Calculated properties

At the binary-encounter-Bethe (BEB) theory on G0W0 levels//ωB97X-D3(BJ) level, gaseous AlCl2(AsH3) (name: (arsine)dichloroaluminium) (remark: this method missed its lab check) shows a peak total electron-impact ionization cross section of 15.7 Å².

At the binary-encounter-Bethe (BEB) theory on G0W0 levels//ωB97X-D3(BJ) level, gaseous Sn(acac)2 (name: bis(acetylacetonato)tin) (remark: this method missed its lab check) shows a peak total electron-impact ionization cross section of 36.0 Å².

According to binary-encounter-Bethe (BEB) theory on Hartree-Fock orbitals with an ωB97M-V threshold, gaseous PH(NEtMe)2 (name: bis(ethylmethylamino)phosphine) (remark: this method missed its lab check) has a peak total electron-impact ionization cross section of 24.1 Å².

At the binary-encounter-Bethe (BEB) theory on Hartree-Fock orbitals with an ωB97M-V threshold level, gaseous SeMe(NHMe) (name: methyl(methylamido)selenium) (remark: this method missed its lab check) shows a peak total electron-impact ionization cross section of 12.3 Å².